When the etch step Cl(g) → Cl (on the site's own Si), with the surface's Si-Si parted (the first reaction of Cl• near the Si-Si chain bond of (*Si)(*SiH)2SiCl) on mono-H-terminated Si(110), one H per top-layer Si (surface area of 1.25 nm² per cell) is calculated with r2SCAN+rVV10, the equilibrium length of the newly formed Si-Cl bond in the optimized product structure is 2.08 Å.

We ran r2SCAN+rVV10 on the etch step (*C)3Si• + CCl4(g) → (*C)3SiCl + CCl3(g) (the dangling bond taking Cl from CCl4) on H-covered 4H-SiC(0001) with one adatom bound to each topmost Si (simulation cell of 0.98 nm²) (remark: on the hexagonally stacked one of this polytype's two terraces) and found that its Si–Cl distance of the newly created bond at the product geometry is 2.07 Å.